At the r²SCAN+U level, hexagonal Na6MnO4 (sodium manganese oxide) (P63mc, #186) shows an isochoric specific heat at 298 K of 0.940 J/(g K). According to r²SCAN, monoclinic Sr5Ge2N6 (C2/c, #15) has an isochoric specific heat at 298 K of 0.400 J/(g K). According to r²SCAN, monoclinic Ag2MgSiSe3S (Cm, #8) has an isochoric specific heat at 298 K of 0.342 J/(g K). At the r²SCAN+rVV10 level, tetragonal MgAl2Te4 (magnesium aluminum telluride) (I-42m, #121) shows an isochoric specific heat at 298 K of 0.276 J/(g K). At the r²SCAN level, Cd4OS3 (Pmn21) shows an isochoric specific heat at 298 K of 0.323 J/(g K). According to r²SCAN, kesterite-type copper zinc silicon selenide has an isochoric specific heat at 298 K of 0.346 J/(g K). At the r²SCAN level, monoclinic BaSrPtO3 (barium strontium platinum oxide) (C2/m, #12) shows an isochoric specific heat at 298 K of 0.277 J/(g K). According to r²SCAN+U, monoclinic La2CoPtO6 (lanthanum cobalt platinum oxide) (P21/c, #14) has an isochoric specific heat at 298 K of 0.323 J/(g K). At the r²SCAN level, orthorhombic TlNbB2O6 (Pna21, #33) shows an isochoric specific heat at 298 K of 0.390 J/(g K). According to r²SCAN+rVV10, monoclinic Cd2ZrF8·6H2O (C2/c, #15) has an isochoric specific heat at 298 K of 0.736 J/(g K). According to r²SCAN, monoclinic TiGe2O6 (C2/c, #15) has an isochoric specific heat at 298 K of 0.548 J/(g K). At the r²SCAN level, Sr2AuF6 (Cmce) shows an isochoric specific heat at 298 K of 0.416 J/(g K). According to r²SCAN+rVV10, hexagonal barium monoxide (BaO) (P63/mmc, #194) has an isochoric specific heat at 298 K of 0.301 J/(g K). According to r²SCAN+rVV10, tetragonal MgCdSn2P4 (magnesium cadmium tin phosphide) (I-4, #82) has an isochoric specific heat at 298 K of 0.358 J/(g K). According to r²SCAN+rVV10, trigonal Bi4VTe7 (bismuth vanadium telluride) (P-3m1, #164) has an isochoric specific heat at 298 K of 0.165 J/(g K). At the r²SCAN level, rhombohedral potassium hexafluorophosphate (KPF6) (R-3, #148) shows an isochoric specific heat at 298 K of 0.790 J/(g K).